Simulation summary

orthorhombic FeSi<sub>2</sub> was studied in r²SCAN, where its electron band mass equals 3.70 m₀. Within r2SCAN+rVV10, Tm<sub>2</sub>Na<sub>3</sub>SbTe<sub>6</sub> in C2/m is found to have an electron band mass of 0.96 m₀. Mg<sub>2</sub>RhO<sub>5</sub>B in Pbam was studied in r²SCAN, where its electron band mass equals 1.20 m₀. BaTe<sub>2</sub> in C2/m was studied in r2SCAN+rVV10, where its electron band mass equals 0.33 m₀. NiGeF<sub>4</sub> in Pmn2<sub>1</sub> was studied in r2SCAN+U, where its electron band mass equals 5.60 m₀. Within r²SCAN, Sr<sub>6</sub>CuC<sub>2</sub>N<sub>7</sub> in P2<sub>1</sub>/c is found to have an electron band mass of 1.00 m₀. Tl<sub>2</sub>Li<sub>3</sub>Br<sub>5</sub> in C2/m was studied in r2SCAN+rVV10, where its electron band mass equals 0.64 m₀. Within r2SCAN+rVV10, GaFe<sub>2</sub>AgTe<sub>4</sub> in I-42m is found to have an electron band mass of 1.50 m₀. Within r²SCAN, SrCa3Mg4Si8O24 in P2 is found to have an electron band mass of 0.46 m₀. C11H14N4O2 in P1 was studied in r2SCAN+rVV10, where its electron band mass equals 22.00 m₀. TiMn<sub>2</sub>Na<sub>2</sub>S<sub>6</sub> in C2/m was studied in r²SCAN, where its electron band mass equals 2.70 m₀. Within r2SCAN+rVV10, C12H13NO in P21 is found to have an electron band mass of 2.40 m₀. Within r²SCAN, TaSbO4 in Pna21 is found to have an electron band mass of 1.40 m₀. Within r²SCAN, IrIn<sub>3</sub>Na<sub>3</sub>O<sub>8</sub> in R-3m is found to have an electron band mass of 1.80 m₀. InGa4I5 in Immm was studied in r2SCAN+rVV10, where its electron band mass equals 0.30 m₀. HgCu<sub>2</sub>Cs<sub>2</sub>Cl<sub>6</sub> in C2/m was studied in r2SCAN+rVV10, where its electron band mass equals 0.30 m₀.